Task: estimate the PBE0-D3(BJ) on r2SCAN+rVV10 geometries result for the reaction Na-O + NH3 → Na-NH2 + H-O of one molecule with one Na-O bond in amorphous Na2Si2O5 (at one 2.33 Å bond picked as typical, with the attacked Na bonded to 5 O, and the leaving O to 1 Si and 3 Na at angles of 94°, 101° and 113° to the bond) (remark: the same calculation in r2SCAN+rVV10 missed its lab check on reaction energies; a learned potential made the glass; other bonds change too; the search is unsure in glasses with a metal; the attacked bond doesn't fully break).
Answer: ΔE_r with respect to the isolated gas molecule and the empty glass host (exothermic if < 0) 1.65 eV